PET-OMat-S (machine-learned potential) predicts that half-Heusler TiPtGe (space group F-43m) (at 12 GPa) has an orientation-averaged phonon thermal conductivity at room temperature of 31.64 W/m-K and an orientation-averaged phonon thermal conductivity at room temperature for isotopically pure material of 32.55 W/m-K.
HSE12s+SOC gives La3FeBi (space group R3m) (-1% biaxial strain in the (0001) plane) a calculated E_gap of 0.00 eV.
r2SCAN meta-GGA predicts that GaAgY (space group P6̄m2, No. 187) has an atomic volume of 21.0 Å3/atom.
PET-OMAD-S (machine-learned potential) predicts that PbGe₂Si₂ (space group R3m, No. 160) has an E_form of 0.24 eV/atom.
GGA-PBEsol gives RhIn₂Cu₃O₆ (space group C2/m, No. 12) (remark: doubtful) a static k value of 10.0.
r2SCAN meta-GGA gives RaCaPd2O6 (space group P3m1) a lowest optical phonon frequency at Γ (imaginary shown as negative) of -105.4 cm-1, a mean clamped-ion dielectric constant of 5.141 and a mean long-wavelength refractive index of 2.267.
GGA-PBEsol gives Ag₂Ca₂SeTeF₂ (space group P4mm, No. 99) an elastic stiffness c33 of 81.09 GPa, an elastic stiffness c44 of 30.26 GPa, a polycrystalline Poisson's ratio ν (Hill average) of 0.306, a polycrystalline longitudinal sound velocity of 4.138 km/s, a vt (polycrystal) of 2.190 km/s and a θD^el of 273.6 K.
AM05+SOC gives Ba2RuRhSi2 (space group P-4m2) an average DOS within approximately ±0.2 eV of the Fermi level of 0.676 states/eV per atom.
optB86b-vdW gives MgSiAsP (space group I2₁2₁2₁, No. 24) an electron band mass of 0.35 m0.
HSE06 hybrid DFT predicts that Hg2Zn4TeSSe4 (space group C2) has a calculated lowest direct band-gap energy E_dir of 1.278 eV.
r2SCAN meta-GGA gives Mg₄STeSe₂ (space group Amm2, No. 38) an E_form of -1.38 eV/atom.
GGA-PBEsol gives ScHfB₄ (space group P6/mmm, No. 191) (1 + 1 superlattice) a ρλ perpendicular to the c-axis of 11.46 10⁻¹⁶ Ω m², a ρ0 × λ (∥ c) of 12.77 10⁻¹⁶ Ω m², a polycrystalline Poisson's ratio ν (Hill average) of 0.123, a polycrystalline longitudinal sound velocity of 8.407 km/s, a vt (polycrystal) of 5.511 km/s and a θD^el of 840.5 K.
r2SCAN meta-GGA gives GaAl₂Zr₆C₃ (space group C2/m, No. 12) (-1% biaxial strain in the (001) plane) a lowest optical phonon frequency at Γ (imaginary shown as negative) of 87.88 cm-1.
r2SCAN+D3(BJ)-ATM predicts that CaAl2Si2O8 (space group P-3) has a static k value of 6.1. In the lab, CaAl2Si2O8 (P-1) shows a static permittivity of 7.4 (ceramic, at microwave frequency).
optB86b-vdW+SOC predicts that La2FeAlO6 (space group I4/m) (-1.5% biaxial strain in the (001) plane) (remark: not the ground state) has a net magnetic moment μ of 0.28 μB per atom.
SevenNet-0 (machine-learned potential) gives In₂YLaO₆ (space group Pmn2₁, No. 31) an atomic volume of 14.0 Å3/atom.
HSE06 hybrid DFT gives AlZn₂PdPt₂Ti₃ (space group Amm2, No. 38) an average DOS within approximately ±0.2 eV of the Fermi level of 0.443 states/eV per atom.
r2SCAN meta-GGA predicts that GaAlAu₄Mg₂Ca₂ (space group C222, No. 21) (-1.5% biaxial strain in the (010) plane) has a calculated E_gap of 0.00 eV.
r2SCAN+D3(BJ)+SOC predicts that Ag₃Cu₂ (space group C2/m, No. 12) (remark: doubtful: it includes the strain energy of another functional's geometry) has an E_form of 0.13 eV/atom.
HSEsol predicts that Al₃N₂As (space group P3m1, No. 156) has a calculated E_gap of 0.00 eV.
HSE06 hybrid DFT predicts that AgPt₂ (space group P3̄m1, No. 164) has an average DOS within approximately ±0.2 eV of the Fermi level of 0.666 states/eV per atom and a Fermi velocity averaged over the Fermi surface of 6.553 10⁵ m/s.
GGA-PBEsol predicts that WFr₂OCl₅ (space group I4mm, No. 107) (+2% biaxial strain in the (001) plane) has an atomic volume of 30.7 Å3/atom.
RPA@r2SCAN gives GaBiF₆ (space group R3̄, No. 148) an E_form of -2.60 eV/atom.
rVV10+SOC gives VZr2S3Se3 (space group P3m1) a net magnetic moment μ of 0.12 μB per atom.